First-principles data

compound & space group & method & remark & result \\
\hline
Sr2AgAuBi2 & P3m1 & r2SCAN+rVV10 & - & Ag-site Vzz 13.7 ×10²¹ V/m²; EFG asymmetry (Ag) 0.00 \\
tetragonal Hf₂Ni₂Pd & P4/mbm, tetragonal & r2SCAN & metallic, and in good metals electrons carry most of the heat & bulk modulus divided by modulus of rigidity 2.73; vl 4.55 km s⁻¹; transverse speed of sound 2.26 km s⁻¹; average acoustic velocity 2.53 km s⁻¹; Debye temperature (ΘD) 302 K; minimum lattice thermal conductivity 0.81 W m⁻¹ K⁻¹ \\
trigonal H₈Mg₂MnSr & P-3m1, trigonal & r2SCAN & - & shortest Mn–H bond length 1.61 Å; shortest Mg–H bond length 1.90 Å; shortest Sr–H bond length 2.68 Å \\
SrRh4In2Ge4 & I-42m & r2SCAN & - & number of 4s electrons per germanium atom in filled states 1.4; centre of gravity of the occupied Ge 4s states with respect to the Fermi energy -8.78 eV; number of 4p electrons per germanium atom in filled states 2.7; centre of gravity of the occupied Ge 4p states with respect to the Fermi energy -3.25 eV \\